DFT results

Task: estimate the hybrid DFT (HSE06) result for interstitial Si in zinc-blende BP (space group F-43m) (charge +2) (remark: from a small supercell, whose images affect the defect strongly; the force constants are rough).
Answer: direction-independent on-site spring constant k of silicon 16.0 eV/Å²

Q: What does harmonic transition-state theory on RPBE//rev-vdW-DF2 give for Ru(CO)₂(a) → Ru(CO)(a) + CO(a) on the ruthenium (101̄1) surface?
A: The log10 kf(200 °C) in s⁻¹ is 10.6, the log10 kf(300 °C) in s⁻¹ is 11.1, the log10 kf(400 °C) in s⁻¹ is 11.5 and the log10 of the reverse rate constant in s⁻¹ at 300 °C, per site at unit coverages is 8.8.

Q: What does r2SCAN-D4//ωB97X-D3(BJ) give for the gas-phase dissociative ionization e⁻ + TaO(OMe) → TaO⁺ + OCH3 + 2 e⁻ (remark: not checked against measurements)?
A: The thermodynamic threshold (T = 0 K) is 12.41 eV.

Task: estimate the PBE0-D3(BJ) result for gaseous ZnMe(Me-amd) (Me-amd: N,N'-dimethylacetamidinato).
Answer: d_Zn-C (central atom-ligand bond) 1.934 angstrom, shortest Zn-N distance, centre to ligand 2.023 angstrom, longest Zn-N bond length, centre to ligand 2.033 angstrom, IAO charge on the central Zn 1.29 e and QTAIM charge on the central Zn 1.00 e

Q: What does DFT (r2SCAN) give for P on Si's site next to interstitial H in Si2N2O (space group Cmc21) (charge -2, C1 symmetry, atom: the defect's H, with 1 N as neighbours) (remark: may depend on the cell's size and k-points)?
A: The H···O distance to the nearest acceptor that the N–H bond points toward is 1.65 angstrom, the D···A distance (N–H···O, nearest acceptor faced by the bond) is 2.72 angstrom and the N–H···O bond angle for the closest acceptor that N–H points towards is 173 °.

Task: estimate the LAK on r2SCAN geometries result for the nearest metal to an H on metal at an O vacancy holding one H (charge -1; with two electrons trapped on metals) in amorphous indium zinc oxide with an atomic In:Zn ratio of 1:5 (remark: such values missed their lab check; a learned potential made the glass; most sites may ionize in a larger cell; most sites are probably less stable than at charge +1).
Answer: zinc-67 quadrupolar coupling magnitude C_Q averaged across 4 sites where the atom is zinc 13.4 MHz, smallest magnitude of C_Q = e²qQ/h for ⁶⁷Zn among 4 sites where the species is Zn 12.4 MHz, ⁶⁷Zn NMR quadrupolar coupling magnitude abs(C_Q), highest of 4 Zn sites 14.4 MHz and SD (1σ) of abs(C_Q) for ⁶⁷Zn over 4 Zn sites 1.0 MHz

Task: estimate the rev-vdW-DF2 result for adsorbed Mo(PF₃)₄ on Si-terminated Mo₅Si₃(110) (remark: some starts fell apart, so it may be short-lived).
Answer: total net Bader charge summed over the adsorbate atoms -0.36 e, adsorption-induced work function shift Δφ for a surface area of 1.68 nm² per adsorbate 0.63 eV and upper end of the adsorbate's harmonic vibrational spectrum 857 cm-1

Task: estimate the DFT (PBEsol) result for Rh(Al) Σ11 (113)/[11̄0] symmetric tilt grain boundary, fcc Rh host with Al at the boundary (one solute atom per 0.84 nm²) (remark: the same calculation in r2SCAN missed its lab check).
Answer: impurity segregation energy from substitutional solution in bulk rhodium, energetically most favourable site (negative if bound) -0.13 eV